Computed values

With LDA, we obtain for Pb₂CdSnTe₄ (No. 10) a formation energy from the elements of -0.31 eV per atom.